DFT results

With LDA, we obtain for Hf3TiO8 [I-42m] a volume per atom of 10 Å³ per atom. Calculations on the Ti-Au-Li compound TiAuLi2 [P4/mmm, #123] with PET-OMat-S (machine-learned potential) yield a bulk modulus B of 53 GPa. Calculations on the Co-Cu compound CoCu3 [Pmm2, #25] with PET-OMat-S (machine-learned potential) yield a ΔEf of 0.1 eV/atom. Calculations on TiSiO4 [F-43m] (at 6 GPa) with PBEsol yield a unit-cell parameter a of 7.785 Å, a volumetric mass density of 1.970 g/cm3, an average nearest-neighbor distance of 1.630 Å, a shortest center-to-vertex distance in the Ti coordination polyhedron of 1.768 Å, a longest Ti–X distance (X = first-shell neighbor) of 1.768 Å and a relative volume change of -4.593 %. Calculations on the lutetium hafnium tantalum oxide LuHf2TaO8 [I-4, #82] with PBE yield a conduction-band effective mass of 1.87 m_e. With PBEsol, we obtain for CuAlAs2P2 [C2, #5] ((001) biaxial strain, ε = -1%) a unit-cell parameter a of 10.10 Å, a lattice parameter b of 4.123 Å, a c of 6.961 Å, a volumetric mass density of 4.571 g/cm3, an average nearest-neighbor distance of 2.322 Å and a shortest center-to-vertex distance in the As coordination polyhedron of 2.328 Å. With PBE, we obtain for SnSiO4 [P-3m1] a direction-averaged hole mass mh (harmonic mean) of 2.421 m_e. With PBEsol, we obtain for CdSiN2 [P3m1, #156] a volume per atom of 12 Å³ per atom. With PW91, we obtain for Pt [Fm-3m] a density of states within about 0.2 eV of the Fermi energy of 1.824 states/eV per atom and an average band velocity magnitude at EF of 4.184 10⁵ m/s. With PBEsol, we obtain for CuCoSeTe [R3m, #160] a density of states within about 0.2 eV of the Fermi energy of 0.651 states/eV per atom and an average band velocity magnitude at EF of 3.872 10⁵ m/s. Calculations on the lead thallium niobium oxide Pb2TlNbO6 [Amm2, #38] with PBEsol yield a volume per atom of 15 Å³ per atom. Calculations on aluminium oxychloride [Pmmn, #59] ([100] axis strained uniaxially by -1%) with r²SCAN+rVV10 yield an energy relative to the unstrained structure of 1.045 meV per atom and a σ (uniaxial, tension positive) of -2.090 GPa.